Calculated properties

DFT (r2SCAN) run on a-Al₂O₃ covered by PbZr (remark: a learned potential made the glass) finished: vacuum work function of the electrode cleaved from the insulator = 3.96 eV, rigid work of separation = 0.682 J m-2